First-principles data

At the hybrid DFT (HSE06) level, the Pb₄SnSe₅(100) surface [C2/m] (18.6 Å thick film) shows an IP of 4.53 eV.

According to hybrid DFT (HSE06), the GaBiO₄(100) surface [Cmmm] (9.9 Å thick film) has an IP of 7.71 eV.

According to SOGGA, the pseudobrookite Sc₂TiO₅(010) surface (10.2 Å thick film) has an IP of 6.75 eV.

At the DFT-PBEsol level, the Sr₂CuP₂O₈(001) surface [C2/m] (18.8 Å thick film) (remark: not the ground state) shows an IP of 5.36 eV.

According to SCAN+rVV10, the LaAuO(11-20) surface [R-3m] (8.1 Å thick film) has an IP of 4.09 eV.

At the HSEsol level, the AcHO₂(100) surface [P2₁/m] (13.0 Å thick film) shows an IP of 5.33 eV.

At the DFT (LDA) level, the (001) surface of MgY2F8 [C2/m] (12.9 Å film) shows an IP of 8.23 eV.

According to rev-vdW-DF2, a 2D sheet of 12H-CdI₂ [P-3m1] (layer count 2) has an IP of 6.44 eV.

At the DFT-PBEsol level, the CaBiS₂Br(010) surface [C2/m] (4.0 Å thick film) shows an IP of 6.32 eV.

At the HISS level, a 2D sheet of GeAsSe [C2/m] (1-layer slab) shows an IP of 5.44 eV.

According to r2SCAN+D3(BJ)+SOC, the CsCaBr₃(100) surface [Cmcm] (8.6 Å thick film) has an IP of 6.05 eV.

According to r2SCAN+D4, a neutral missing Cl atom (v(Cl)) (next to 3 Cd) in a sheet of MgCd₂Cl₆ (27-site supercell) (remark: doubtful) has an IP of 5.59 eV.

At the DFT (LDA) level, a sheet of SrHI [P4/nmm] (1 layer) shows an IP of 6.66 eV.

According to TASK, the (100) surface of In4AlN5 [I-4m2] (5.1 Å film) (remark: doubtful: the cells may differ in a second way, such as a distortion that only some of them made, so their differences needn't come from the stated change) has an IP of 4.88 eV.

At the hybrid DFT (HSE06) level, the LaVO₄(001) surface [I4₁/a] (14.8 Å thick film) shows an IP of 7.82 eV.

According to hybrid DFT (HSE06), the GaTaO₄(010) surface [Pbcn] (5.8 Å thick film) has an IP of 8.62 eV.

At the hybrid DFT (HSE06) level, Ga on the Mn site (Ga(Mn)) in a sheet of CaMnCl₄ (site fraction 1/6) shows an IP of 6.11 eV.

According to HSE12s, the (100) surface of InP [P42/mnm] (14.3 Å film) has an IP of 5.73 eV. Measurements on InP (F-43m) find an ionisation energy of 5.65 eV ((100) face, cleaned and annealed surface, UV photoemission).

According to DFT-PBEsol, the Ag₂MnCr₂S₆(010) surface [C2/m] (10.2 Å thick film) has an IP of 4.90 eV.

At the DFT-PBEsol level, the (110) surface of LaTl5Te4 [C2/m] (8.9 Å film) shows an IP of 4.53 eV.

At the HSE12 level, the RaSr₂F₆(100) surface [I4/mmm] (6.3 Å thick film) shows an IP of 7.96 eV.

According to DFT-PBEsol, a (110) thin film of Ga₂NP (with a thickness of about 9 Å, orientation given in the ordered crystal's own axes) has an IP of 5.38 eV.

According to r2SCAN+D3(BJ), a sheet of Sb6Se2Te7 [Cm] (1 layer) (remark: doubtful) has an IP of 5.07 eV.

At the hybrid DFT (HSE06) level, the FrInO₂(110) surface [I-42d] (11.2 Å thick film) shows an IP of 5.23 eV.

According to hybrid DFT (HSE06), the AgCl(100) surface [P4₂/mnm] (3.5 Å thick film) has an IP of 6.30 eV. When AgCl (Fm-3m) is measured, the ionisation energy is 7.55 eV (UPS).

At the r2SCAN+rVV10 level, a 2D sheet of CoO₈Cl₂ [R-3] (1-layer slab) shows an IP of 7.66 eV.

According to DFT (r2SCAN), the Sr₂MnO₃F(100) surface [P4/nmm] (3.8 Å thick film) (remark: not the ground state) has an IP of 3.84 eV.

At the DFT (LDA) level, the (110) surface of SrV2O6 [C2/m] (10.0 Å film) (remark: doubtful: this method may have relaxed the cell to another structure than the given one) shows an IP of 6.70 eV.

At the DFT-PBEsol level, the NiSeO₃(100) surface [Pnma] (11.7 Å thick film) (remark: not the ground state) shows an IP of 6.24 eV.

According to vdW-DF-C09, the (110) surface of Ba4P2O [Cmce] (16.2 Å film) has an IP of 1.81 eV.

According to DFT (r2SCAN), a (010) thin film of Ge₃O₄ (~12 Å thick) has an IP of 6.04 eV.

At the hybrid DFT (HSE06) level, the RbLiO(110) surface [Pnma] (9.2 Å thick film) shows an IP of 2.83 eV.